DFT-LDA gives MnPtFe6 (space group P4/mmm) (remark: doubtful) a calculated energy band gap of 0.00 eV.